DFT results

At the r2SCAN+rVV10//rev-vdW-DF2 level, dissociation of adsorbed N₂H₄ into 2 adsorbed NH₂ on Rh(211) at a Cl precoverage of 5.6 nm⁻² (lateral cell area: 1.07 nm²) (remark: the same calculation in rev-vdW-DF2 missed its lab check on clean surfaces' barriers; any barrier to entering the layer is left out; the slab's lower magnetic state isn't used) shows an Ea,app (from the gas-phase reactant) of -1.12 eV.
According to LAK on r2SCAN geometries, an O atom (bonded to 2 In and 1 Zn at 1.89 to 2.13 Å) in a-In–Ga–Zn–O with cation ratio In:Ga:Zn = 3:1:1 (non-defective cell, melt-quench realization 6) (remark: such values missed their lab check; a learned potential made the glass) has a ¹⁷O quadrupolar coupling constant C_Q of 4.47 MHz.
According to optB88-vdW//rev-vdW-DF2, H₂O₂ on Ir(111) with 1.9 preadsorbed MeCp ligands per nm² (lateral cell area: 1.61 nm²) (remark: the same calculation in rev-vdW-DF2 missed its lab check on clean surfaces) has an adsorbate binding energy (negative = attractive) of -0.73 eV.
At the r2SCAN ΔSCF on r2SCAN+rVV10 geometries level, a surface Ti atom (bonded to 6 O; 1.6 Å below the adsorbate-free surface's top heavy atom) beside reacted MeSO3H (split into CH3O3S (on Ti) and H (on O)) on hydroxylated (001) surface of anatase TiO₂ with 4.7 terminal OH groups per nm² (at a coverage of 0.78/nm²) (remark: its lab check passed, but had no case like this; the real surface's full reconstruction is left out; its calibration, in a metal, may not carry over; other products may be lower; less sure for a transition metal in a compound) shows an EB(Ti 2p3/2) (adsorbate-free surface E_vac = 0, calibrated to one experimental line) of 463.35 eV.
According to r2SCAN molecular dynamics, one impact of a neutral 75 eV Ar atom on Cl-terminated Si(100)-(2×1) (one Cl per dimer atom) (θ = 0°, impact point 0.1 Å from the uppermost Si atom, impact parameter 0.75 Å to an Cl at +1.9 Å and 0.10 Å to an Si at 0 Å relative to the top, Ts = 0 K, depth positive below the highest host atom, negative above) (remark: one trajectory, not a mean) has a total kinetic energy of the slab atoms after 19.6 fs of 26.94 eV, a total kinetic energy of the slab atoms after 24.5 fs of 38.28 eV, a total kinetic energy of the slab atoms after 63.1 fs of 49.45 eV, a total kinetic energy of the slab atoms after 176 fs of 14.98 eV, a total kinetic energy of the slab atoms after 296 fs of 14.81 eV and a total kinetic energy of the slab atoms after 392 fs of 16.85 eV.
According to PBEsol, the Σ3 (22-1)/(001)[1-10] asymmetric tilt grain boundary in fcc Cu (tensile test normal to the boundary, 0 K, zero in-plane strain, 42-site bicrystal, min. width 2.5 Å, GB separation 13 Å) (remark: not checked against measurements; too small to tell from the scatter between runs) has a change in the ideal tensile strength from the weaker perfect grain's (that being pulled the same way in its smallest cell) of -6.2 %.
At the ωB97M-V/C-PCM//B3LYP-D4 level, H₃PO₄-mediated Ge–Si bond hydrolysis in GeH₂(OH)–SiH₃ (SiGe cluster model) in water (3 extra explicit H2O, [etchant] = 1 M, direct route, no adduct) (remark: this method missed its lab check; the change with temperature is unreliable; ωB97M-V's barriers for Ge and SiGe are far above those from measured etch rates) shows a log10 of the Eyring rate constant per bond (s⁻¹) at 80 °C and 1 M etchant of -16.7 and a log10 of the Eyring rate constant per bond (s⁻¹) at 160 °C and 1 M etchant of -13.2.
At the PBEsol on HSE06 geometries level, the F-Zn pair (Fᵢ–Zn(Ga)) in wurtzite GaN in P6₃mc (charge -1, spin 1/2, about Cs symmetry, nucleus: N with 3 Ga at 1.89 to 1.94 Å, with the most spin) shows an isotropic ¹⁴N hfcc of 24.6 MHz, a ¹⁴N dipolar HFCC A_dip (A∥ = A_iso + 2A_dip) of 33.9 MHz, a ¹⁴N quadrupole coupling constant e²qQ/h of 3.25 MHz and a Voronoi atomic spin population ρ of 0.705 electrons.
At the r2SCAN level, Ti on the Zn site (Ti(Zn)) in zinc-blende SeZn in F4̄3m (spin state with total moment 1 μB for defect charge +1 and 2 μB for defect charge 0) (remark: such energies were too low in their lab check) shows a vertical transition energy for radiative electron capture, initial charge state +1 of 0.47 eV, a Franck-Condon photoionization energy for electron release from charge 0 of 1.00 eV, a vertical emission energy for recombination of a valence band hole with the defect in charge state 0 of 0.87 eV and a vertical photoionization energy for hole emission from charge state +1 of 1.41 eV.
At the r2SCAN+rVV10 level, two parallel GaS layers in AbbA AbbA registry (P = 8 GPa along the layer normal, ABC notation starting at the bottom, uppercase for anion sites) (remark: not checked against measurements) shows an enthalpy (energy) relative to the AbbA BccB stacking of 388.13 meV per unit cell and an interlayer distance between facing atomic planes of 3.159 Å.
According to r2SCAN+rVV10//rev-vdW-DF2, the TaF₄–F bond-breaking step TaF₅* → TaF₄* + F* on Al-terminated Al₃Ta(110) with 5.0 C₂H₅ nm⁻² preadsorbed (lateral cell area: 1.4 nm²) (remark: the same calculation in rev-vdW-DF2 missed its lab check on clean surfaces' barriers; the layer rearranges into a higher form than its reference, and a lower one may exist) has an activation energy (Ea) relative to the adsorbed reactant state of 0.19 eV, an Ea,app (from the gas-phase reactant) of -1.02 eV and a transition-state energy relative to that on the clean surface, both referenced to the gas phase of 1.41 eV.
According to RPBE at r2SCAN's lattice, the P-La pair (P(Si)–La(Zr)) in O₄SiZr in I4₁/amd (defect charge 0, point group C2v) has an interatomic distance d_P–O from the defect P, averaged over 4 adjacent O atoms of 1.545 Å.